DFT results

When aqueous [WO(C2O4)3]²⁻ (pentagonal bipyramidal, singlet, ligand bound by 6 carboxyl O; ligand, in any protonation state: oxalate) is calculated with B3LYP-D4/C-PCM with no outer waters, the d_min(W–O_carboxyl) is 2.042 angstrom, the largest distance from W to a coordinated carboxyl O atom is 2.115 angstrom and the bond length R(W–O_oxo) is 1.706 angstrom. When a defect pair of oxygen-site carbon and oxygen-site carbon (CO–CO) in monoclinic zirconia (charge +1, spin 1/2, on the O site with 3 Zr at a mean 2.09 Å and the O site with 3 Zr at a mean 2.09 Å, about C1 symmetry, nucleus: Zr with 5 O at 2.09 to 2.20 Å and 2 C at 2.24 to 2.33 Å, 2.33 Å from the atom with the most spin) is calculated with PBEsol on HSE06 geometries, the net unpaired spin inside the atomic Voronoi polyhedron is 0.172 electrons.